compound, space group, system, theory, remark, result
monoclinic InGaZnO4, P2/m, "N_{O}–W_{In}, Ga and Zn ordered in rows, charge +2, on the In site with 6 O at 2.17 to 2.23 Å and the O site with 1 Ga at 1.94 Å and 3 In at 2.21 to 2.23 Å, atom: N with 1 W at 1.80 Å, 1 Ga at 2.05 Å and 2 In at 2.41 to 2.42 Å, part of the defect", r2SCAN ΔSCF, such values missed their lab check, N 1s core-level shift with respect to N_O in the -1 charge state 2.18 eV; initial-state contribution to the N 1s core-level shift relative to substitutional N on the O site in charge state -1 2.38 eV; final-state component of the N 1s CLS (vs. N_O with q = -1) -0.20 eV
α-Al2O3, R-3c, "N_{i} defect, charge -1, atom: N with 1 O at 1.50 Å and 3 Al at 1.84 to 1.90 Å, part of the defect", HSE06 ΔSCF on r2SCAN geometries, such values missed their lab check, N 1s core-level shift with respect to N_O in the -1 charge state 2.09 eV
(101)-oriented α-cristobalite SiO2 with a single-silanol surface concentration of 4.9 × 10¹⁴ cm⁻², -, "N atom (in a molecule with no bond to the surface; bonded to 2 C; accepting an H bond from O) of intact adsorbed imidazole, coverage 0.61 per nm²", PBEsol ΔSCF on r2SCAN+rVV10 geometries, not checked against measurements, core-level N 1s binding-energy shift (relative to N bonded to 2 C in gaseous imidazole) 0.22 eV
Mo(110) with one threefold-site O atom per two top-layer Mo atoms (2×1 periodicity), -, "N atom (bonded to C and N, and to Mo of the surface) of intact adsorbed 1,2,4-triazole, coverage 0.89 per nm²", r2SCAN ΔSCF on r2SCAN+rVV10 geometries, not checked against measurements, "core-level N 1s binding-energy shift (relative to N bonded to C and N in gaseous triazole, after adding the adsorbate-free surface's work function) -0.40 eV; initial-state part of the N 1s shift (relative to N bonded to C and N in gaseous triazole, after adding the adsorbate-free surface's work function) 2.45 eV; final-state (screening) part of the N 1s shift (relative to N bonded to C and N in gaseous triazole, after adding the adsorbate-free surface's work function) -2.85 eV"
"clean (010)-oriented NiSi surface (Pnma convention, b shorter than a and c)", -, "N atom (bonded to O and Co, and to Si and Ni of the surface) of intact adsorbed Co(CO)3(NO), coverage 0.89 per nm²", RPBE ΔSCF on r2SCAN+rVV10 geometries, "not checked against measurements; the thin slab distorts; the surface is metastable, as it has a lower form; partly dissociated, with a bond stretched by over 18%; a bond of the surface opens", "N 1s core-electron binding energy shift (ΔCEBE) from the N with bonded neighbours O and Co in Co(CO)3(NO) vapour, once the pre-adsorption work function is added to the surface value -5.08 eV"
bare Co(0001), -, "N atom (in C6H6N; bonded to H and C, and to 2 Co of the surface) of the adsorbed product of the step aniline → NHPh* + H* (aniline dissociates at a bond to H), coverage 1.19 per nm²", PBEsol ΔSCF on r2SCAN+rVV10 geometries, not checked against measurements; the product may have lower forms, "core-level N 1s binding-energy shift (relative to N bonded to 2 H and C in gaseous aniline, after adding the adsorbate-free surface's work function) -1.93 eV"
Ru(0001)-(1×1)-H with H in all fcc hollows, -, "N atom (in C7H20NSi, which has no bond to the surface; bonded to H, 2 C and Si) of reacted SiMe3(NEt2) (turned into C7H20NSi (with H from the slab, with no bond to the surface)), coverage 0.99 per nm²", RPBE ΔSCF on r2SCAN+rVV10 geometries, "not checked against measurements; other products may be lower; the hole is probably overscreened in this small cell; a charge-transfer final state, so the main line may lie higher", "core-level N 1s binding-energy shift (relative to N bonded to 2 C and Si in gaseous SiMe3(NEt2), after adding the adsorbate-free surface's work function) 3.31 eV"
H-terminated Si0.5Ge0.5(100)-(2×1) (one H per dimer atom), -, "N atom (in C5H9N2, which has no bond to the surface; bonded to 3 C; one of 2 alike) of reacted 1,3-dimethylimidazol-2-ylidene (turned into C5H9N2 (with H from the slab, with no bond to the surface)), coverage 0.82 per nm²", HSE06 ΔSCF on r2SCAN+rVV10 geometries, "not checked against measurements; one random arrangement of the alloy; other products may be lower; a charge-transfer final state, so the main line may lie higher", core-level N 1s binding-energy shift (relative to N bonded to 3 C in gaseous IMe) -1.00 eV
p(2×2) asymmetric-dimer reconstruction of clean Si(100), -, "N atom (bonded to N, and to Si of the surface) of intact adsorbed N2O, coverage 0.85 per nm²", HSE06 ΔSCF on r2SCAN+rVV10 geometries, "not checked against measurements; at best metastable, as a reacted form is lower; less sure, as electrons probably drifted into a level that the hole pulls down", N 1s XPS chemical shift referenced to the N-bonded N atom of gas-phase N2O -6.30 eV
Ir(111) with a quarter monolayer of O adsorbed at fcc hollows in a (2×2) pattern, -, "N atom (bonded to N and O) of intact adsorbed N2O, coverage 0.98 per nm²", RPBE ΔSCF on r2SCAN+rVV10 geometries, "not checked against measurements; at best metastable, as a reacted form is lower", "core-level N 1s binding-energy shift (relative to N bonded to N and O in gaseous N2O, after adding the adsorbate-free surface's work function) -3.97 eV"
β-Si3N4, P63/m, "Ge_{Si}–H_{i}, charge +1, atom: N with 1 H at 1.08 Å, 2 Si at 1.81 to 1.82 Å and 1 Ge at 1.92 Å, 1.1 Å from the defect", r2SCAN ΔSCF, such values missed their lab check, "N 1s XPS chemical shift vs. the equivalent site in the defect-free crystal 2.17 eV; N 1s core-level shift with respect to the site-averaged pristine bulk value 1.86 eV; N 1s BE shift due to initial-state effects, relative to the same lattice site in the pristine bulk 2.30 eV; ΔE_B(N 1s) due to final-state effects (vs. the same site in the pristine host) -0.13 eV"
monoclinic HfO2(-111) hydroxylated to 2.3 bridged and 2.3 terminal OH groups/nm², -, "N atom (in C10H24MoN3; bonded to C and Mo, and to Hf of the surface) of the adsorbed product of the step O-H* + Mo(NtBu)2(NMe2)2 → O-Mo(NtBu)2(NMe2)* + HNMe2, coverage 0.76 per nm²", r2SCAN ΔSCF on r2SCAN+rVV10 geometries, not checked against measurements; the product may have lower forms, core-level N 1s binding-energy shift (relative to N bonded to C and Mo in gaseous Mo(NtBu)2(NMe2)2) -0.16 eV; initial-state part of the N 1s shift (relative to N bonded to C and Mo in gaseous Mo(NtBu)2(NMe2)2) 0.85 eV; final-state (screening) part of the N 1s shift (relative to N bonded to C and Mo in gaseous Mo(NtBu)2(NMe2)2) -1.01 eV
epitaxial Al0.25Ga0.75N constrained to the in-plane lattice of its GaN(0001) substrate, -, N atom (bonded to 1 H at 1.00 Å and 3 Ga at 1.95 Å; bonded to the added H; 6.4 Å into the GaN from the interface at the N face (000-1) of GaN) at interstitial H (charge +1; 5.4 Å into the GaN from the interface at the N face (000-1) of GaN) in a stack, PBEsol ΔSCF on HSE06 geometries, atoms' shifts narrowly missed their lab check; one small model of the interface; the alloy is an ordered stand-in, N 1s core-level shift relative to the mean binding energy inside defect-free GaN 1.08 eV; initial-state part of ΔE_B(N 1s) w.r.t. the mean E_B of interior sites in GaN with the defect absent 0.71 eV; core-hole screening term in the nitrogen 1s photoemission shift from the mean line inside the GaN before the defect is introduced 0.37 eV
wurtzite AlN, P63mc, "Ti on Al's site, charge +1, atom: N with 3 Al at 1.91 to 1.93 Å and 1 Ti at 1.92 Å, 1.9 Å from the defect", PBEsol ΔSCF on r2SCAN geometries, such values missed their lab check, N 1s BE shift vs. pristine crystal 0.72 eV
SiO2/Si3N4, -, N atom (bonded to 4 Si at 1.79 to 2.03 Å; 4.6 Å from the defect's centre; 3.0 Å into the amorphous Si3N4 from the interface) at an O vacancy (charge +2; 0.4 Å into the amorphous Si3N4 from the interface) in a stack, PBEsol ΔSCF on HSE06 geometries, atoms' shifts narrowly missed their lab check; one small model of the interface, N 1s chemical shift relative to the same atom in the absence of the defect 1.80 eV; ΔE_B^initial(N 1s) vs. the same atom without the defect 2.16 eV; final-state (screening) contribution to the N 1s binding energy shift relative to the same atom in the defect-free structure -0.36 eV
Si3N4 layer on the (001) surface of silicon, -, N atom (bonded to 3 Si at 1.70 to 1.73 Å; 3.8 Å into the amorphous Si3N4 from the interface) in a stack, HSE06 ΔSCF, atoms' shifts narrowly missed their lab check; one small model of the interface, "N 1s core-electron binding energy shift (ΔCEBE), with the a-Si3N4 interior average set to zero -0.42 eV"
O-enriched TiN(001)/monoclinic HfO2(010)/TiN(001) heterostructure (O excess of 3.7 nm⁻²), -, N atom (bonded to 6 Ti at 2.08 to 2.17 Å; 3.0 Å from the defect's centre; 2.1 Å into the electrode from the electrode's outer plane) at an N vacancy (4.2 Å into the electrode from the electrode's outer plane) in a stack, r2SCAN ΔSCF, atoms' shifts narrowly missed their lab check; one small model of the interface, N 1s chemical shift relative to the same atom in the absence of the defect 0.17 eV
Si3N4 on the polar faces of GaN, -, N atom (bonded to 3 Si at 1.69 to 2.14 Å; 2.7 Å from the defect's centre; 3.4 Å into the amorphous Si3N4 from the interface at the Ga face (0001) of GaN) at an N vacancy (charge -1; 3.7 Å into the amorphous Si3N4 from the interface at the Ga face (0001) of GaN) in a stack, HSE06 ΔSCF, atoms' shifts narrowly missed their lab check; one small model of the interface; includes a wider rearrangement of the stack; atoms move off their sites; includes this model's interface dipole; not converged with the cell's size, N 1s core-level shift relative to the mean binding energy inside defect-free GaN -1.36 eV
cubic BN, F-43m, "C_{B} defect, charge -1, atom: N with 1 C at 1.48 Å and 3 B at 1.54 Å, 1.5 Å from the defect", PBEsol ΔSCF on r2SCAN geometries, such values missed their lab check, N 1s BE shift vs. pristine crystal -0.19 eV
TiN(111) with a mixed O/OH termination (O:OH = 2:1) filling all sites of the next N layer, -, "N atom (in C4H12N, which has no bond to the surface; bonded to 3 H and C; donating 2 H bonds to O) of reacted BuNH2 (turned into C4H12N (with H from the slab, with no bond to the surface)), coverage 1.08 per nm²", PBEsol ΔSCF on r2SCAN+rVV10 geometries, "not checked against measurements; an idealized termination; other products may be lower; the hole is probably overscreened in this small cell; a charge-transfer final state, so the main line may lie higher", "core-level N 1s binding-energy shift (relative to N bonded to 2 H and C in gaseous BuNH2, after adding the adsorbate-free surface's work function) 0.93 eV"
clean CoSi2(111) with the surface stacking sequence Si/Co/Si, -, "N atom (bonded to 2 C and Zr, and to Si of the surface; one of 3 alike) of intact adsorbed Zr(NEtMe)4, coverage 0.91 per nm²", r2SCAN ΔSCF on r2SCAN+rVV10 geometries, not checked against measurements, "core-level N 1s binding-energy shift (relative to N bonded to 2 C and Zr in gaseous Zr(NEtMe)4, after adding the adsorbate-free surface's work function) 1.41 eV; initial-state part of the N 1s shift (relative to N bonded to 2 C and Zr in gaseous Zr(NEtMe)4, after adding the adsorbate-free surface's work function) 3.43 eV; final-state (screening) part of the N 1s shift (relative to N bonded to 2 C and Zr in gaseous Zr(NEtMe)4, after adding the adsorbate-free surface's work function) -2.02 eV"
GaN(0001) with 0.75 ML OH and 0.25 ML H2O together capping every top Ga atom, -, surface N atom (bonded to 4 Ga; 2.5 Å below the surface's top heavy atom; one of 12 alike), HSE06 ΔSCF on r2SCAN+rVV10 geometries, "its lab check passed, but had no case like this; the slab has an unscreened polarization field; the surface is metastable, as it has a lower form; the slab's own field lowers the top's lines by roughly 0.2 eV against the substrate's", N 1s BE shift from the substrate signal 0.02 eV
Si4O5N2 layer on the (001) surface of silicon, -, N atom (bonded to 3 Si at 1.69 to 1.72 Å; 4.9 Å from the defect's centre; 1.9 Å into the amorphous Si4O5N2 from the interface) at interstitial H (charge -1; 1.4 Å into the Si from the interface) in a stack, HSE06 ΔSCF, atoms' shifts narrowly missed their lab check; one small model of the interface, N 1s chemical shift relative to the same atom in the absence of the defect -0.37 eV
2H-WS2, -, "N_{S}–Va_{S}, 2H polytype, at the measured lattice, charge +1, atom: N with 3 W at 1.94 Å, part of the defect", HSE06 ΔSCF on r2SCAN geometries, such values missed their lab check, N 1s core-level shift with respect to N_S in the -1 charge state 2.65 eV
pristine (001) facet of C54-type TiSi2, -, "N atom (bonded to O and N, and to Si and Ti of the surface) of intact adsorbed N2O, coverage 0.64 per nm²", r2SCAN ΔSCF on r2SCAN+rVV10 geometries, "not checked against measurements; the thin slab distorts; the surface is metastable, as it has a lower form; at best metastable, as a reacted form is lower", "core-level N 1s binding-energy shift (relative to N bonded to N and O in gaseous N2O, after adding the adsorbate-free surface's work function) -8.88 eV; initial-state part of the N 1s shift (relative to N bonded to N and O in gaseous N2O, after adding the adsorbate-free surface's work function) -3.61 eV; final-state (screening) part of the N 1s shift (relative to N bonded to N and O in gaseous N2O, after adding the adsorbate-free surface's work function) -5.27 eV"
Al2O3/Al0.25Ga0.75N(0001), -, N atom (bonded to 1 Al at 1.87 Å and 3 Ga at 1.94 to 1.97 Å; 3.3 Å from the defect's centre; 6.1 Å into the Al0.25Ga0.75N from the interface at the N face (000-1) of Al0.25Ga0.75N) at an N vacancy (charge 0; spin moment 1 μB; 6.1 Å into the Al0.25Ga0.75N from the interface at the N face (000-1) of Al0.25Ga0.75N) in a stack, PBEsol ΔSCF on HSE06 geometries, atoms' shifts narrowly missed their lab check; one small model of the interface; the glass has partly ordered; the mean of any spin-split line, N 1s chemical shift relative to the same atom in the absence of the defect -0.27 eV
pristine RuAl (110) facet, -, "N atom (bonded to 3 H, and to Ru of the surface) of intact adsorbed NH3, coverage 1.00 per nm²", r2SCAN ΔSCF on r2SCAN+rVV10 geometries, not checked against measurements, "N 1s chemical shift from nitrogen bonded to 3 H in the free NH3 molecule, vacuum-referenced by adding the adsorbate-free surface's work function -0.53 eV; N 1s BE shift due to initial-state effects, relative to N with bonds to 3 H in NH3 vapor, with the adsorbate-free surface's WF added 2.74 eV; screening contribution to the N 1s binding energy shift with respect to N bound to 3 H in gaseous NH3, with the work function of the adsorbate-free surface added -3.27 eV"
OH/4H-SiC(0001) (1 OH on every top-layer Si), -, "N atom (in C8H26N4Zr; bonded to H, 2 C and Zr; donating an H bond to O; one of 2 alike) of reacted Zr(NMe2)4 (turned into C8H26N4Zr (with H2 from the slab, on O)), coverage 1.02 per nm²", PBEsol ΔSCF on r2SCAN+rVV10 geometries, not checked against measurements; an idealized termination; other products may be lower, N 1s binding energy shift with respect to N bound to 2 C and one Zr in gas-phase TDMAZr 0.87 eV
O-enriched TiN(001)/monoclinic ZrO2(010)/TiN(001) heterostructure (O excess of 5.5 nm⁻²), -, N atom (bonded to 1 N at 1.35 Å and 3 Ti at 2.01 to 2.06 Å; 2.7 Å from the defect's centre; in the electrode's outer plane) at interstitial O (2.4 Å into the electrode from the electrode's outer plane) in a stack, r2SCAN ΔSCF, atoms' shifts narrowly missed their lab check; one small model of the interface; includes a wider rearrangement of the stack; atoms move off their sites, N 1s chemical shift relative to the same atom in the absence of the defect 0.50 eV
monoclinic Ga2O3, -, "Cl_{O}–N_{O}, charge 0, on the O site with 3 Ga at 1.84 to 1.94 Å and the O site with 4 Ga at 1.87 to 2.07 Å, atom: N with 4 Ga at 1.87 to 1.96 Å, part of the defect", HSE06 ΔSCF on r2SCAN geometries, such values missed their lab check, N 1s core-level shift with respect to N_O in the -1 charge state 0.71 eV
"bare cubic TaN(100), distorted", -, "N atom (bonded to 2 C and Si, and to Ta of the surface) of intact adsorbed SiMe3(NMe2), coverage 0.65 per nm²", PBEsol ΔSCF on r2SCAN+rVV10 geometries, "not checked against measurements; the thin slab distorts; the surface is metastable, as it has a lower form; the slab is probably too thin, so it may be 0.4 eV off; at best metastable, as a reacted form is lower; the hole is probably overscreened in this small cell", "N 1s BE shift from N attached to 2 C and one Si in TMSDMA vapor, after addition of the adsorbate-free substrate's work function 0.31 eV"
p(2×2) asymmetric-dimer reconstruction of clean Ge(100), -, "N atom (bonded to 2 C and Si, and to Ge of the surface) of intact adsorbed SiMe3(NMe2), coverage 0.78 per nm²", r2SCAN ΔSCF on r2SCAN+rVV10 geometries, not checked against measurements, "E_B(N 1s) − E_B(N 1s of N bonded to 2 C and one Si in SiMe3(NMe2) gas) 0.89 eV; initial-state component of the N 1s chemical shift with respect to N with one Si and 2 C neighbours in N,N-dimethyltrimethylsilylamine vapour 3.24 eV; ΔBE_FS(N 1s) (final-state term, vs N bonded to 2 C and Si in gas-phase Me3SiNMe2) -2.35 eV"